Computed values

Within HSE06, the Au–Bi complex (Au_{Si}–Bi_{Si}) in c-silicon (net spin 0 μB at charge 0 and 1 μB at charge -1) (remark: the spin is unsure; such values missed their lab check) is found to have a relaxation energy (charge 0, from the geometry of charge -1) of 0.11 eV, a Huang Rhys factor (charge 0, from the geometry of charge -1) of 8.3, an effective phonon energy (charge 0, along the 0/-1 configuration coordinate) of 13 meV, a relaxation energy (charge -1, from the geometry of charge 0) of 0.11 eV, a Huang Rhys factor (charge -1, from the geometry of charge 0) of 8.7 and an effective phonon energy (charge -1, along the 0/-1 configuration coordinate) of 13 meV. The Mg–Zr complex (Mg_{Hf}–Zr_{Hf}) in ferroelectric orthorhombic hafnia (in its lowest form at each charge) was studied in DD-r²SCAN (remark: its two charges lie on unlike sites or axes; not checked against measurements), where its transition level above valence band (0/-2) equals 1.69 eV, its pressure coefficient of the transition level's height above the valence band (0/-2) equals 0 meV/GPa and its pressure coefficient of the transition level's depth below the conduction band (0/-2) equals 11 meV/GPa. An O atom (bonded to 3 Ir of the surface) of the adsorbed product of the step MoO2Cl2 → MoOCl2* + O* on bare Ir(111) (coverage 0.98 per nm²) was studied in PBEsol ΔSCF on r²SCAN+rVV10 geometries (remark: its lab check passed, but had no case like this; the product may have lower forms), where its core-level O 1s binding energy (from the Fermi level, calibrated to one measured line) equals 530.47 eV. The etch step (*O)3Si(OH) + HF(g) → (*O)2SiF(OH) + *OH (HF breaking the Si-O back bond, with a neighbouring group of the surface as the proton's relay) on α-quartz SiO2(10-10) surface with 7.6 vicinal Si-OH groups per nm² (1.31 nm² cell) was studied in transition-state theory on r²SCAN+rVV10 (remark: this method missed its lab check on barriers), where its log10 of the rate of crossing the barrier in s⁻¹ (from the gas at 1 Torr, per free site, 250 °C) equals -11.6, its log10 of the rate of crossing the barrier in s⁻¹ (from the gas at 1 Torr, per free site, 600 °C) equals -6.2, its log10 of the rate constant of crossing the barrier in s⁻¹ (from the adsorbed state, 25 °C) equals -22.3, its log10 of the rate constant of crossing the barrier in s⁻¹ (from the adsorbed state, 250 °C) equals -7.6 and its log10 of the rate constant of crossing the barrier in s⁻¹ (from the adsorbed state, 600 °C) equals 0.2. Within PBE0-D3(BJ)/SMD//B3LYP-D4, AcOOH-mediated oxidation of the silicon model compound SiF3–Si(OH)3 at its Si–Si bond in water (3 further explicit waters, etchant at 1 mol/L, multistep oxidation) (remark: this method missed its lab check; the change with temperature is unreliable) is found to have a log10 of the Eyring rate per bond in s⁻¹ (80 °C, 1 mol/L of etchant) of 7.8. Within r²SCAN+rVV10, a surface Ti atom (bonded to 9 Ti, and to 2 Cl and W of the adsorbate; 0.3 Å above the adsorbate-free surface's top heavy atom; one of 2 alike) beside the adsorbed product of the step WCl5 → WCl4* + Cl* on clean Ti(0001) surface (coverage 0.84 per nm²) (remark: the product may have lower forms) is found to have a shortest bond length Ti-Ti of 2.90 Å, a longest bond length Ti-Ti of 3.10 Å, a shortest bond length Ti-Cl (to the adsorbate) of 2.60 Å, a longest bond length Ti-Cl (to the adsorbate) of 2.63 Å and a bond length Ti-W (to the adsorbate) of 3.09 Å. An O atom (bonded to 4 Hf at 2.08 to 2.22 Å; 2.6 Å from the defect's centre; 2.4 Å into the monoclinic HfO2 from the interface) at an O vacancy (charge -2; 3.4 Å into the monoclinic HfO2 from the interface) in a stack of monoclinic HfO2(001) on amorphous SiO2 was studied in PBEsol ΔSCF on HSE06 geometries (remark: atoms' shifts narrowly missed their lab check; one small model of the interface), where its core-level O 1s binding-energy shift (relative to the same atom without the defect) equals -0.46 eV, its initial-state part of the O 1s shift (relative to the same atom without the defect) equals -0.35 eV and its final-state (screening) part of the O 1s shift (relative to the same atom without the defect) equals -0.11 eV. Within PBEsol ΔSCF on r²SCAN+rVV10 geometries, an O atom (bonded to Mo) of intact adsorbed MoOCl4 on hydroxylated (001) surface of anatase TiO2 with 4.7 terminal OH groups per nm² (coverage 0.78 per nm²) (remark: its lab check passed, but had no case like this; the real surface's full reconstruction is left out; less sure, as electrons probably drifted into a level that the hole pulls down) is found to have a core-level O 1s binding energy (from the vacuum level of the adsorbate-free surface, calibrated to one measured line) of 537.46 eV and a core-level O 1s binding-energy shift (relative to the substrate's own line) of 1.77 eV. Within r2SCAN, the Hf–Hf complex (Hf_{Al}–Hf_{Al}) in alpha-aluminum oxide (in its lowest form at each charge) (remark: the spin is unsure; not checked against measurements) is found to have a transition level above valence band (0/-1) of 6.21 eV, a pressure coefficient of the transition level's height above the valence band (0/-1) of 13 meV/GPa and a pressure coefficient of the transition level's depth below the conduction band (0/-1) of 37 meV/GPa. the surface reaction SiH3Cl(ads) → SiH3(ads) + Cl(ads) on Ni/Si-terminated NiSi(111) initially covered with PF3 at 2.6 per nm² (1.16 nm² cell) was studied in harmonic transition-state theory on rev-vdW-DF2 (remark: this method missed its lab check on clean surfaces' barriers), where its log10 of the backward rate constant in s⁻¹ (300 °C, per site at unit coverages) equals -4.8. diffusion of subsurface F toward the Al-terminated θ-CuAl2(001) surface (the most weakly bound atom of an adsorbed layer of 5.5 F atoms/nm² (4 per cell), with the others left on the surface, from its most stable site up to 2.15 Å deep to that on the surface) was studied in RPBE on rescaled rev-vdW-DF2 geometries (remark: not checked against measurements; the saddle leads to a state with another adatom moved), where its overall barrier (without zero-point energy) equals 0.42 eV. A C atom (in C4H13N2Si; bonded to 3 H and N; one of 4 alike) of the adsorbed product of the step Ge-H* + SiH(NMe2)3 → Ge-SiH(NMe2)2* + HNMe2 on germanium (100) surface in the 2×1 reconstruction with one hydrogen atom bonded to each dimer atom (coverage 0.78 per nm²) was studied in r²SCAN+rVV10 (remark: the product may have lower forms), where its shortest bond length C-H equals 1.09 Å, its longest bond length C-H equals 1.10 Å, its bond length C-N equals 1.45 Å and its height above the adsorbate-free surface's top heavy atom equals 2.0 Å.